DFT results

According to PBEsol, the (110) surface of Nb8Rh (I4/mmm) (6.8 Å film) has a density of states within about 0.2 eV of the Fermi energy of 1.157 states/eV per atom.

According to PBEsol, the (10-11) surface of YSi2 (P6/mmm) (13.1 Å film) has a vacuum work function of 4.09 eV. Measurements on YSi2 (phase not stated) find a work function of 3 eV.